| crystal | symmetry | theory | formation energy [eV/atom] |
|---|---|---|---|
| AuBa2Cu | No. 194 | r2SCAN | -0.40 |
| IrNaSe2 | No. 227 | r2SCAN+rVV10 | -0.70 |
| CoSbTe | P21/c | r2SCAN | -0.18 |
| Tl3Cu2V2O8 | P-1 | r2SCAN+U | -1.57 |
| CaCoGe | No. 129 | r2SCAN | -0.43 |
| CuSbSeTe | No. 36 | HSE06 | -0.18 |
| Mn2Ti3GeO12 | Cmmm | r2SCAN+U | -2.57 |
| rubidium dimolybdate (Rb2Mo2O7) | No. 64 | r2SCAN | -2.22 |
| Al2CdSb4Sn | No. 82 | r2SCAN | -0.17 |
| MnFeSi4 | P4/mmm | r2SCAN | -0.20 |
| HfIrPtSb2Sc | No. 160 | r2SCAN+rVV10 | -1.15 |
| InSc2Se4 | No. 63 | r2SCAN | -1.49 |